First-principles data

| compound | space group | case | functional | remark | result |
|---|---|---|---|---|---|
| cleavage of AlH2F* into AlH2* + F* on a D0₂₃ ZrAl3(110) slab terminated by Al | - | - | harmonic transition-state theory on RPBE//rev-vdW-DF2 | - | log10 of the forward rate constant in s⁻¹ at 200 °C 8.2; log10 of the forward rate constant in s⁻¹ at 300 °C 9.0; log10 of the forward rate constant in s⁻¹ at 400 °C 9.6; log10 of the reverse rate constant in s⁻¹ at 300 °C, per site at unit coverages 10.6; log₁₀ of the surface reaction probability per collision from the gas phase at 300 °C 0.0 |
| Ca on Ga's site with added H near the interface of Al2O3 on GaN(0001) | - | in the GaN, 3.3 Å away from interface 1 with Al2O3, gallium face (0001) | r2SCAN | one site in one model; its depth differs with its charge; not checked against measurements | final-minus-initial energy of the passivation reaction, exchanging atoms with molecular H2, at EF = Ev + Eg/2 of GaN -0.67 eV |
| fluorinated monoclinic HfO2(-111) with 18.3 F per nm², after 2.3 exchanges per nm² of O for 2 F | - | one impact of a neutral 25 eV Ar atom, incidence: normal, impact parameters: 1.32 Å (F, 1.0 Å above origin) and 0.56 Å (Hf, 0.5 Å below origin), slab temperature: 0 K, depth origin: topmost host atom, positive downward | r2SCAN molecular dynamics | the total energy wasn't well conserved; one trajectory, not a mean | instantaneous slab kinetic energy (t = 1.2 fs) 0.00 eV; instantaneous slab kinetic energy (t = 7.1 fs) 0.00 eV; instantaneous slab kinetic energy (t = 13 fs) 0.04 eV; instantaneous slab kinetic energy (t = 19 fs) 1.01 eV; instantaneous slab kinetic energy (t = 26.9 fs) 5.38 eV; instantaneous slab kinetic energy (t = 32.9 fs) 7.24 eV |
| silicon dangling bond back-bonded to three carbon atoms near the interface of SiO2 with the (1-100) face of 4H-SiC | - | 0.2 Å into the 4H-SiC from interface 1, total charge 0, reaction: Si• + H2O → Si-OH + H | r2SCAN+rVV10 | one path at one site in one model; the products have a lower arrangement; not checked against measurements | reverse barrier 0.63 eV; EFS − EIS 0.40 eV |
| w-aluminium nitride | - | Ir_Al center, charge 0, spin 1, about C3v symmetry, nucleus: N with 3 Al at 1.90 Å and 1 Ir at 2.06 Å, 2.06 Å from the atom with the most spin | PBEsol on HSE06 geometries | - | isotropic part of the nitrogen-14 hyperfine tensor -0.42 MHz; dipolar hyperfine coupling T of ¹⁴N (A∥ = A_iso + 2T) -0.61 MHz; CQ(¹⁴N) 3.12 MHz; ∫(ρ↑ − ρ↓) dV over the atom's Voronoi cell 0.045 electrons |
| Si vacancy near the pseudomorphic Si0.75Ge0.25/Si(001) interface | - | 3.4 Å from interface 1 on the Si0.75Ge0.25 side | HISS | one site in one model; a nearby site is lower; a lower state of another sort isn't counted; the same calculation in HSE06 missed its lab check | E(+1/0) − EV, with EV of Si0.75Ge0.25 0.04 eV; E(0/-2) − EV, with EV of Si0.75Ge0.25 0.61 eV |
| α-cristobalite SiO2(101) surface with a single-silanol density of 4.9 nm⁻² | - | reaction O-H* + Co(EtCp)2 → O-Co(EtCp)* + EtCpH (first ligand exchange), 1.63 nm² simulation cell | r2SCAN+rVV10 | its electronic state is in doubt | r(Co-O), bond formed, in the product geometry 1.83 Å |
| H_Al in Al3Ti(110) (Al termination, depth 1.1 Å) | - | side-of-vacancy site for H, vacancy formation energy included | r2SCAN+rVV10 on rescaled rev-vdW-DF2 geometries | the same calculation in rev-vdW-DF2 missed its lab check on pure metals | E_sub(H_Al), references ½ H2 gas and solid Al 1.87 eV; segregation energy relative to the equivalent site 4.0 Å below the surface (negative if this site is favored) -0.24 eV |
| orthorhombic titanium disilicide | Fddd, no. 70 | iodine trapped by the silicon vacancy, I coordination: 5 Ti + 9 Si | PBEsol on rescaled r2SCAN geometries | not checked against measurements; the small cell strains the interstitial, raising its energy | binding energy Eb between the vacancy and the I interstitial (zero-point vibrations omitted, positive if binding is favourable) 5.16 eV; I–vacancy binding energy (relative to interstitial I, positive for attraction, with r2SCAN ZPE correction) 5.16 eV |
| zinc-blende cadmium(II) telluride | F-43m, no. 216 | V_Cd–Na_Cd, in the q = -1 charge state | r2SCAN | - | mean Bader charge on 2 Cd atoms at 5.8 Å from the defect centre 0.61 e; mean Bader charge on 2 Cd atoms at 6.2 Å from the defect centre 0.59 e; QTAIM charge of a single Cd atom 6.8 Å away from the defect centre 0.60 e; QTAIM charge of a single Cd atom 7.4 Å away from the defect centre 0.57 e |
| cubic CaAl2 | Fd-3m, no. 227 | additional atom of calcium, kick-out configuration on an Al site | r2SCAN + defect scattering theory | not checked against measurements; less reliable, as a host atom has left its site | specific residual resistivity (dilute limit) 25.8 μΩ cm per at.% |
| gaseous ScCl3(thf) | - | name: trichloro(tetrahydrofuran)scandium | binary-encounter-Bethe (BEB) theory on G0W0 levels//ωB97X-D3(BJ) | not checked against measurements | total electron-impact ionization cross section at the peak 25.7 Å²; electron energy at the ionization cross section maximum 73 eV |
| cubic gallium monoarsenide | - | V_As–Zn_Ga, charge +1, spin 1/2, about Cs symmetry, nucleus: As with 4 Ga at 2.45 to 2.46 Å, 6.19 Å from the atom with the most spin | HSE06 | this charge is never the stable one; the isotropic part lacks core polarization; in a test radical the isotropic part was over 25% off the all-electron value | smallest-magnitude principal value of the ⁷⁵As hyperfine tensor 23.5 MHz; ⁷⁵As A-tensor principal value (second largest in magnitude) 24.3 MHz; ⁷⁵As hyperfine principal component Azz (largest in magnitude) 36.6 MHz |
| the reaction Mo(CH2CHCH2)Cp(CO)2* → Mo(CH2CHCH2)(CO)2* + (Cp)* on Mo(110) precovered with 11.4 O per nm² | - | 1.75 nm² cell | harmonic transition-state theory on optB88-vdW//rev-vdW-DF2 | the same calculation in rev-vdW-DF2 missed its lab check on clean surfaces' barriers; the layer rearranges into a higher form than its reference, and a lower one may exist; the layer has a lower arrangement that the search missed; a lower path may have been missed; only an estimate, as no saddle converged; may be too fast, as any rise to the separated fragments isn't counted; DFT didn't follow the whole path | log10 of the forward rate constant in s⁻¹ at 200 °C -16.2; log10 of the forward rate constant in s⁻¹ at 300 °C -10.5; log10 of the forward rate constant in s⁻¹ at 400 °C -6.6 |
| 4H-SiC(000-1) with a full H monolayer on the surface C atoms, after 1.0 nm⁻² of the H have been replaced by I | - | in-plane supercell area: 0.98 nm2 | RPBE//r2SCAN+rVV10 | on the hexagonally stacked one of this polytype's two terraces; r2SCAN+rVV10 missed its lab check on level shifts | vacuum potential energy step change from the unmodified surface, relative to the deep-slab potential 0.46 eV |
| otherwise Cl-terminated Si(001)-2×1 | - | band of the Si-Si stretch of SiH bonded to two Cl and Si (mixed with the motion of the slab's own bonds; symmetric Si-Cl stretch of Cl bonded to Si; one mode per cell) at the reacting site after the step SiHCl3(g) → SiHCl2* + Cl* (at the two atoms of one dimer (bare Si and bare Si)), slab model with a cell area of 2.4 nm² | rev-vdW-DF2 | the product may have lower forms; less sure, as it couples to atoms that were held | harmonic frequency 415 cm^-1 |
| amorphous multicomponent oxide with In, Ga and Zn cations in a mole ratio of 1:4:1 | - | O atom (bonded to 1 In, 1 Ga and 1 Zn; 3.48 Å from the defect) at an O vacancy holding one H (charge -1; as H on metal; the missing O was bonded to 3 Ga; nearest metals Ga at 1.6 Å, Ga at 1.7 Å, Ga at 2.1 Å, Ga at 3.4 Å and Ga at 3.5 Å) | LAK on r2SCAN geometries | such values missed their lab check; a learned potential made the glass; metals trap two of the electrons, and in HSE06 such forms are almost never as stable as charge +1 | ¹⁷O quadrupolar coupling constant C_Q 5.06 MHz |
| wurtzite AlN with Ga on 8.33% of the cation sites and La on 8.33% of the cation sites | - | stress-free, one quasi-random Al40Ga4La4N48 cell, lowest unconstrained path found for polarization reversal in 48 formula units | r2SCAN+rVV10 | not checked against measurements | activation barrier for ferroelectric switching 68.1 meV per formula unit |
| aqueous reaction C6H16Si4 (SMILES C1[SiH]2C[SiH]3C[SiH]1C[SiH](C2)C3) + H2O → C6H18OSi4 (SMILES C[SiH]1C[SiH]2C[SiH](O)C[SiH](C1)C2) | - | pure water as a continuum only, non-dissociated solutes at 1 mol/L | LC-ωPBE-D3(BJ)/SMD//B3LYP-D4 | checked against only a few measurements | free-energy change ΔG from reactants to products at 25 °C -47.1 kJ mol⁻¹ |
| ZrO2:(Ge,Ce) in the polar Pca2₁ phase, on 3.12% and 3.12% of cation sites respectively | - | zero stress, single Zr30GeCeO64 SQS cell, homogeneous polarization switching with polar and spacer layers interchanged | r2SCAN | not checked against measurements | activation barrier for ferroelectric switching 22.3 meV per formula unit; energy difference between the reversed and initial states at fixed dopant positions 1.1 meV per formula unit; Ps = ΔP/2 along the c axis 45.3 μC/cm2 |
| bare TiN(100) | - | surface Ti atom (bonded to H and 5 N; level with the adsorbate-free surface's top heavy atom) beside the adsorbed product of the step NH3 → NH2* + H* (NH3 dissociates at a bond to H), coverage 0.86 per nm² | RPBE ΔSCF on r2SCAN+rVV10 geometries | its lab check passed, but had no case like this; the program warned about the relaxation's electronic state; the product may have lower forms | ΔEB(Ti 2p3/2) relative to the substrate line 0.16 eV |
| reaction NH* + O* → OH* + N* on Al/Cu-terminated θ-CuAl2(101) | - | - | harmonic transition-state theory on RPBE//rev-vdW-DF2 | - | log10 of the forward rate constant in site⁻¹ s⁻¹ at 200 °C and unit coverages 0.5; log10 of the forward rate constant in site⁻¹ s⁻¹ at 300 °C and unit coverages 2.7; log10 of the forward rate constant in site⁻¹ s⁻¹ at 400 °C and unit coverages 4.3 |
| SiHCl3 adsorbed on Ni-terminated δ-Ni2Si(100) (axes b < a < c) precovered with 13.4 Si per nm² | - | 1.05 nm² cell | optB88-vdW//rev-vdW-DF2 | the same calculation in rev-vdW-DF2 missed its lab check on clean surfaces; an adsorbed state may be short-lived; it may split as it lands; it binds differently on the clean surface | coverage-induced change in adsorption energy from the clean surface (positive if weaker) 0.94 eV |
| reaction Al(CH3)(Cp)* → Al(CH3)* + (Cp)* on Al/Cu-terminated η2-CuAl(001) (axes b < c < a) | - | - | rev-vdW-DF2 | this method missed its lab check; the saddle has no imaginary mode on a rigid slab | transition-state energy relative to the adsorbed reactant 0.08 eV |